First-principles data

V2Mn3Al [Cmmm] | r²SCAN+DMFT at 600 K with a fixed double counting | resistivity's change with a tenth of the assumed scattering rate: 47 %
hexagonal RuMnAs [P$\bar{6}$2m, no. 189] | r²SCAN+DMFT at 600 K with a fixed double counting | resistivity's change with a tenth of the assumed scattering rate: 1 % | paramagnet's power factor at 600 K by DMFT: 0.1 μW/(cm K²) | paramagnet's electronic thermal conductivity at 600 K by DMFT: 6.1 W/(m K)
orthorhombic Ga$_{6}$Pt$_{5}$Dy$_{3}$ [Pmmn, no. 59] | r²SCAN+DMFT at 600 K with a fixed double counting | resistivity's change with a tenth of the assumed scattering rate: 87 %
tetragonal Co$_{4}$ThYB$_{4}$ [P4/mmm, no. 123] | r²SCAN+DMFT at 600 K with a fixed double counting | resistivity's change with a tenth of the assumed scattering rate: 89 %
orthorhombic AlFe$_{2}$Er [Pmma, no. 51] | r²SCAN+DMFT at 600 K with a fixed double counting | resistivity's change with a tenth of the assumed scattering rate: 20 % | paramagnet's power factor at 600 K by DMFT: 0.4 μW/(cm K²) | paramagnet's electronic thermal conductivity at 600 K by DMFT: 11.7 W/(m K)
K2NiF4-type RuBa$_{2}$O$_{4}$ | r²SCAN+DMFT at 600 K | resistivity's change with a tenth of the assumed scattering rate: 31 % | paramagnet's electronic thermal conductivity at 600 K by DMFT: 3.7 W/(m K)
orthorhombic OsCo [Pmma, no. 51], double counting: fixed, bands: pbesol, kelvin: 600 | PBEsol+DMFT at 600 K with a fixed double counting | resistivity's change with a tenth of the assumed scattering rate: 74 %
tetragonal Mn$_{2}$La$_{2}$RbO$_{7}$ [I4/mmm, no. 139], double counting: following, bands: pbesol, kelvin: 600 | PBEsol+DMFT at 600 K | resistivity's change with a tenth of the assumed scattering rate: 6 % | paramagnet's power factor at 600 K by DMFT: 0.0 μW/(cm K²) | paramagnet's electronic thermal conductivity at 600 K by DMFT: 0.5 W/(m K)